Computed values

- NiZrF₆ (R3̄, rhombohedral): r²SCAN+U constant-volume specific heat capacity at 298 K 0.634 J g⁻¹ K⁻¹
- BaSn2S5 (Pccn): r²SCAN+rVV10 enthalpy of formation -1.05 eV per atom
- Ba₅Sb₃F (I4/mcm, tetragonal): r²SCAN+rVV10 percent a-axis strain at 1% volumetric strain 0.31, % change in c per 1% change in cell volume 0.37
- SrCa₂BN₃ (P4/mmm, tetragonal), n-type carriers: HSE06+SOC highest power factor normalised by the relaxation time at 300 K 2.6 ×10¹⁰ W/(m K² s), highest power factor normalised by the relaxation time at 600 K 6.9 ×10¹⁰ W/(m K² s), highest power factor normalised by the relaxation time at 900 K 12 ×10¹⁰ W/(m K² s)